First-principles data

With r2SCAN on r2SCAN+rVV10 geometries, we obtain for a surface Si atom (bonded to 4 O, and to C of the adsorbate; 1.0 Å below the adsorbate-free surface's top heavy atom) beside intact adsorbed AlMe3 on dried amorphous SiO2, with strained, exposed Si and 1.4 free OH per nm² (coverage 0.69 per nm²) (remark: one small patch, and a learned potential made the glass; the surface is metastable, as it has a lower form; partly dissociated, with a bond stretched by over 18%; at best metastable, as a reacted form is lower) a Si Bader charge (ground state) of 3.13 e and a q_Bader(Si) with the core hole (hole charge included) of 2.91 e.
Calculations on a surface Si atom (bonded to Cl and 2 Si, and to O of the adsorbate; 1.9 Å below the adsorbate-free surface's top heavy atom) beside reacted MeCHO (inserted into a surface Si-Si bond) on Cl-terminated Si(100)-(2×1) (one Cl per dimer atom) (coverage = 0.85/nm2) with r2SCAN on r2SCAN+rVV10 geometries (remark: other products may be lower) yield a Si Bader charge (ground state) of 1.49 e and a q_Bader(Si) with the core hole (hole charge included) of 0.64 e.